DFT results

| Formula | Symmetry | Case | Theory | Work function Φ [eV] |
|---|---|---|---|---|
| Ba3Ge2Zn4(010) surface | C2/m | 6.6 Å slab | r2SCAN | 2.9 |
| Mo2N4TiV(11-20) surface | P3m1 | 4.2 Å slab | EV93 | 3.2 |
| CNY4(110) surface | Imma | 5.0 Å slab | PBEsol | 2.7 |
| UCuGe | P-6m2 | (11-20) surface, 6.1 Å film | r2SCAN | 3.9 |
| Cu2Pt3W(110) surface | P4/mmm | 3.9 Å slab | MS-PBEl | 5.0 |
| In3Te(110) surface | P4/mmm | 8.3 Å slab | r²SCAN+SOC | 4.3 |
| CuGdIn(10-10) surface | P-62m | 12.8 Å slab | PBEsol | 3.2 |
| HfPd2Si2(100) surface | I4/mmm | 3.9 Å slab | vdW-DF3-opt1 | 4.6 |